First-principles data

When KNaTaNbO6 (space group R3) (1 + 1 superlattice) is calculated with GGA-PBE (remark: doubtful), the hole mass (harmonic mean over directions) is 1.708 m_e.

We ran r2SCAN+D3(BJ) on an isolated sheet of ordered In$_{0.5}$Ga$_{0.5}$S$_{0.5}$Se$_{0.5}$ (bilayer, one layer rotated by 180°, Se directly above In) and found that its binding energy of the two layers is 0.253 J/m².

When WSeS (space group R3m) (1 + 1 superlattice) is calculated with GFN1-xTB (tight binding), the volume is 17.5 Å³ per atom.

We ran GGA-PBE on ZrNbCN (space group P4/mmm) (SL with (m, n) = (1, 1)) and found that its density of states within about 0.4 eV of the Fermi level is 0.380 states/eV per atom.

When ZnAlPS (space group R3m) is calculated with BLYP, the volume is 21.8 Å³ per atom.

We ran optB88-vdW on PbSnSSe (space group R3m) and found that its formation energy is -0.59 eV per atom.

When HfZrCN (space group P3m1) (SL with (m, n) = (3, 3)) is calculated with GGA-PBE, the formation energy is -1.22 eV per atom.

When an isolated sheet of germanium carbide (GeC) is calculated with HSE, the ionization potential is 5.26 eV.